Q: What does transition-state theory on RPBE//r2SCAN+rVV10 give for the reaction Ge2H6(g) → GeH3* + GeH3* (dissociative adsorption; GeH3 goes to the Si rest atom and GeH3 to the Si adatom) at an adatom and the nearest rest atom (bare Si and bare Si) on clean Si(111)-2×2 with adatoms (1.54 nm² cell) (remark: r2SCAN+rVV10 missed its lab check on barriers)?
A: The base-10 logarithm of the per-site rate (s⁻¹, per free site) of barrier crossing from the gas at 1 Torr and 400 °C is -4.1, the base-10 logarithm of the per-site rate (s⁻¹, per free site) of barrier crossing from the gas at 1 Torr and 600 °C is -2.7, the base-10 logarithm of the per-site rate (s⁻¹, per free site) of barrier crossing from the gas at 1 Torr and 800 °C is -1.7 and the base-10 logarithm of the per-site rate (s⁻¹, per free site) of barrier crossing from the gas at 1 Torr and 1000 °C is -1.1.

Q: What does transition-state theory on r2SCAN+rVV10 give for the etch step (*O)2SiF2 + COF2(g) → (*O)SiF3 + *OCOF (COF2 breaking the Si-O back bond; once the site has reacted with 1 HF) on amorphous SiO2 with 4.1 OH per nm² (at the Si that starts bonded to F at 1.57, F at 1.58, O at 1.59 and O at 1.61 Å, whose 1.61 Å bond breaks, 1.45 nm² cell) (remark: this method missed its lab check on barriers; one patch of a glass that a learned potential made; one site of one small amorphous model; the surface is metastable, as it has a lower form)?
A: The log10 reaction rate (s⁻¹ per free site, from gas, 1 Torr, 25 °C) is -21.1, the log10 reaction rate (s⁻¹ per free site, from gas, 1 Torr, 250 °C) is -11.9, the log10 reaction rate (s⁻¹ per free site, from gas, 1 Torr, 600 °C) is -6.8, the log10(k/s⁻¹) for barrier crossing from the adsorbed state at 25 °C is -18.9, the log10(k/s⁻¹) for barrier crossing from the adsorbed state at 250 °C is -6.1 and the log10(k/s⁻¹) for barrier crossing from the adsorbed state at 600 °C is 0.7.